{"formula": "NbSnTa", "sg": "#107", "case": "neutral vacant tantalum site (Va_Ta), calculated in a cell of 27 atoms", "xc": "DFT-HSE06", "N(E) within ~0.4 eV of EF [states/eV per atom]": 0.417}
{"formula": "V5Al3", "sg": "I4/mmm", "xc": "DFT-r2SCAN", "average volume per atom [Å³ per atom]": 13.9}
{"formula": "CrNiP2Sr", "sg": "#119", "case": "titanium substitutional on chromium (Ti_Cr), substituted fraction x = 1/5", "xc": "DFT-r2SCAN", "N(E) within ~0.4 eV of EF [states/eV per atom]": 0.309, "spin polarization near EF [%]": 59.34, "total magnetic moment per cell [μ_B]": 8, "max. atomic spin moment ms [μ_B]": 2.379}
{"formula": "AsCdPSi", "sg": "#24", "case": "neutral antisite arsenic on the phosphorus sublattice (As_P), 32-atom cell, μi = μi(pure element)", "xc": "DFT-PBEsol", "ΔEf [eV]": 0.22}
{"formula": "ordered Cd0.2Zn0.8S", "sg": "#44", "case": "(100) slab, d_slab = 7.7 Å", "xc": "PET-MAD-S 1.6 (machine-learned potential)", "surface energy γ [J/m2]": 0.49}
{"formula": "LaNi4Pd8", "sg": "#139", "case": "neutral nitrogen interstitial (N_i), 26-atom cell, μi = μi(pure element)", "xc": "DFT-PBEsol", "remark": "doubtful: it relaxed to a cell whose proportions differ from the given one's by over 8%", "ΔEf [eV]": 0.96}
{"formula": "Ta2CrRu", "sg": "Fm-3m", "case": "Au substituting for Ru, 1 in 8", "xc": "TM", "remark": "doubtful: it includes the strain energy of another functional's geometry", "substitution energy E_sub [eV]": 2.20}
{"formula": "Pb5S3Se3Sn", "sg": "#156", "case": "antimony substitutional on sulfur (Sb_S) (site 1 of 3), substituted fraction x = 1/9", "xc": "r²SCAN+rVV10", "remark": "doubtful", "total magnetic moment per cell [μ_B]": 0.500, "max. atomic spin moment ms [μ_B]": 0.100}